Compound	Symmetry	Theory	Result
GaInB₂Sb₄	Amm2, no. 38	r2SCAN meta-GGA	average volume per atom 25 A^3/atom
Hf₃BN	R3m, no. 160	MACE-MPA-0 (machine-learned potential)	softest optical mode frequency at q = 0 (negative if unstable) 77.25 cm⁻¹